compound  case  method  remark  adsorbate–surface F–In bond length [angstrom]  z − z(top heavy atom of the adsorbate-free surface) [angstrom]
bare bixbyite In2O3(111)  F atom (bonded to In of the surface) of reacted ClF3 (split into ClF2 (on In and O) and F (on In)), coverage 0.56 per nm²  r²SCAN+rVV10  other products may be lower  2.10  0.8